DFT results

beryllium oxide (BeO) (#216); r2SCAN; ε_elec from r2SCAN 2.96 [lab value: BeO (P63mc): electronic permittivity 2.95 (square of refractive index)]
Fr2TaOF5 (I4mm); r2SCAN; ε_elec from r2SCAN 2.27
Ca2Si (Fm-3m); r2SCAN; ε_elec from r2SCAN 9.70
SrThV₂O₈ (#119); r2SCAN; ε_elec from r2SCAN 3.88
Cs₂ThCl₆ (#164); r2SCAN; ε_elec from r2SCAN 2.83
strontium germanate (SrGeO₃) (#221); r2SCAN; ε_elec from r2SCAN 4.25
silicon nitride imide (Si₂N₃H) (#36); r2SCAN; ε_elec from r2SCAN 3.60
Ca₃Mg₃N₄ (#156); r2SCAN; ε_elec from r2SCAN 5.58